Calculated properties

H2S-adsorbed α-cristobalite SiO2 (101) surface, 4.9 single silanol groups/nm², adsorbed without dissociation, 0.61/nm² by RPA+rSE@PBEsol//r²SCAN+rVV10 (remark: the same calculation in CCSD(T)-corrected RPA+rSE missed its lab check) => energy of adsorption, negative when adsorption is favorable -0.37 eV
β-Si3N4(0001) with 6.0 F and 6.0 NH per nm² and adsorbed NH3, adsorbed without dissociation, 0.67/nm² by RPA+rSE@PBEsol//r²SCAN+rVV10 (remark: not checked against measurements) => energy of adsorption, negative when adsorption is favorable -0.41 eV
MeCHO adsorbed on Si(100)-(2×1), with one H on each dimer atom, adsorbed without dissociation, 0.85/nm² by RPBE-D3//r²SCAN+rVV10 (remark: not checked against measurements; at best metastable, as a reacted form is lower in r2SCAN+rVV10) => energy of adsorption, negative when adsorption is favorable -0.22 eV
BH2OC(CF3)(CHC(CF3)(O)) on Cu(111) by optB88-vdW//rev-vdW-DF2 (remark: the same calculation in rev-vdW-DF2 missed its lab check; some starts fell apart, so it may be short-lived) => E_ad (negative = bound) -0.27 eV, formation energy, gas references BH3, H2O, CH4, HF and H2 7.70 eV
CO2 adsorbed on Si-terminated tetragonal MoSi2(112) precovered with 12.1 O per nm², 1.24 nm² cell by optB88-vdW//rev-vdW-DF2 (remark: the same calculation in rev-vdW-DF2 missed its lab check on clean surfaces; the surface itself rearranges; the layer has a lower arrangement that the search missed; may include a further rebuilding of the surface) => E_ad (negative = bound) -0.39 eV
SiH4 on chlorinated rutile TiO2(110) (2.6 terminal Cl and 2.6 bridging Cl per nm²), adsorbed without dissociation, 0.87/nm² by RPA+rSE@PBEsol//r²SCAN+rVV10 (remark: not checked against measurements; depends on the slab's thickness; at best metastable, as a reacted form is lower in r2SCAN+rVV10) => energy of adsorption, negative when adsorption is favorable -0.62 eV
SiHMe3 adsorbed on 4H-SiC(0001), with one H on each top Si atom, adsorbed without dissociation, 1.02/nm² by HSE06-D3//r²SCAN+rVV10 (remark: not checked against measurements) => energy of adsorption, negative when adsorption is favorable -0.37 eV
CH4 adsorbed on fluorinated monoclinic HfO2(001), with 7.6 bridging F per nm², coverage 0.95 per nm², intact by HSE06-D3//r²SCAN+rVV10 (remark: not checked against measurements; one of several forms of this termination; the surface is metastable, as it has a lower form) => energy of adsorption, negative when adsorption is favorable -0.27 eV
Ru(acac)3 adsorbed on Ru(0001), with a full layer of H in fcc hollows, adsorbed without dissociation, 0.63/nm² by r²SCAN+rVV10 (remark: not checked against measurements) => energy of adsorption, negative when adsorption is favorable -0.90 eV
Al(C2H5)F2 adsorbed on Al/Ni-terminated NiAl(110) by RPBE//rev-vdW-DF2 (remark: the same calculation in rev-vdW-DF2 missed its lab check) => E_ad (negative = bound) -0.96 eV, E_form using solid Al and CH4, HF and H2 gases as references -1.91 eV
HI on fluorinated α-Al2O3(0001) with 15.3 bridging F/nm², adsorbed without dissociation, 0.73/nm² by r²SCAN+rVV10 (remark: not checked against measurements) => energy of adsorption, negative when adsorption is favorable -0.16 eV
CH3OH adsorbed on Ni/Si-terminated NiSi(010) (axes b < a < c) by r²SCAN+rVV10//rev-vdW-DF2 (remark: the same calculation in rev-vdW-DF2 missed its lab check) => E_ad (negative = bound) -1.05 eV, formation energy relative to CH4(g), H2O(g) and H2(g) 0.22 eV
Al(N(CH3)2)2(Me-amd) adsorbed on Al-terminated θ-CuAl2(001), Me-amd: N,N'-dimethylacetamidinate by RPBE//rev-vdW-DF2 (remark: the same calculation in rev-vdW-DF2 missed its lab check) => E_ad (negative = bound) -0.07 eV, E_form using solid Al and CH4, NH3 and H2 gases as references 8.65 eV
HF/Ge(111):Cl, with each top-layer Ge bonded to a single Cl, adsorbed without dissociation, 0.80/nm² by HSE06-D3//r²SCAN+rVV10 (remark: not checked against measurements) => energy of adsorption, negative when adsorption is favorable -0.13 eV
clean beta-phase Ga2O3(010) substrate after HCl adsorption, adsorbed without dissociation, 0.73/nm² by RPBE-D3//r²SCAN+rVV10 (remark: not checked against measurements; the surface is metastable, as it has a lower form; at best metastable, as a reacted form is lower in r2SCAN+rVV10) => energy of adsorption, negative when adsorption is favorable -0.21 eV
NH3 adsorbed on fluorinated rutile GeO2(110), with 5.6 terminal F and 5.6 bridging F per nm², coverage 0.93 per nm², intact by r²SCAN+rVV10 in VASP (remark: not checked against measurements; depends on the slab's thickness) => energy of adsorption, negative when adsorption is favorable -0.39 eV
CH3CCH adsorbed on the Al-terminated Al3Ta(110) surface by optB88-vdW//rev-vdW-DF2 (remark: the same calculation in rev-vdW-DF2 missed its lab check) => E_ad (negative = bound) -1.67 eV, formation energy with CH4(g) and H2(g) as reference states 3.10 eV
TiCl4 adsorbed on Si0.5Ge0.5(100)-(2×1), with one Cl on each dimer atom, coverage 0.82 per nm², intact by RPBE-D3//r²SCAN+rVV10 (remark: not checked against measurements; one random arrangement of the alloy) => energy of adsorption, negative when adsorption is favorable -0.28 eV
Al/Sc-terminated Al3Sc(111) with adsorbed cyclo-CH(CH3)CH2CH2CH2CH2 by r²SCAN+rVV10//rev-vdW-DF2 (remark: the same calculation in rev-vdW-DF2 missed its lab check) => E_ad (negative = bound) -0.53 eV, formation energy with CH4(g) and H2(g) as reference states 4.02 eV
PH3 adsorbed on bare amorphous InGaZnO4, coverage 0.86 per nm², intact by ωB97M-V//r²SCAN+rVV10 (remark: not checked against measurements; one small patch, and a learned potential made the glass) => energy of adsorption, negative when adsorption is favorable -1.10 eV
Al(acac)(CH3)2 on the Rh(211) surface, acac: acetylacetonate by r²SCAN+rVV10//rev-vdW-DF2 (remark: the same calculation in rev-vdW-DF2 missed its lab check; some starts fell apart, so it may be short-lived; the slab's lower magnetic state isn't used) => E_ad (negative = bound) -2.83 eV, E_form using solid Al and CH4, H2O and H2 gases as references 2.54 eV
BCl3 on the bare GaAs(110) surface, adsorbed without dissociation, 0.74/nm² by HSE06-D3//r²SCAN+rVV10 (remark: the same calculation in r2SCAN+rVV10 missed its lab check) => energy of adsorption, negative when adsorption is favorable -1.29 eV
atomic fluorine adsorbed on Si-terminated Mo5Si3(110) by optB88-vdW//rev-vdW-DF2 (remark: the same calculation in rev-vdW-DF2 missed its lab check) => E_ad (negative = bound) -5.02 eV, formation energy with HF(g) and H2(g) as reference states -1.23 eV
CoCp2 adsorbed on hydroxylated monoclinic ZrO2(-111), with 4.5 bridging OH per nm², adsorbed without dissociation, 0.75/nm² by HSE06-D3//r²SCAN+rVV10 (remark: not checked against measurements) => energy of adsorption, negative when adsorption is favorable -1.03 eV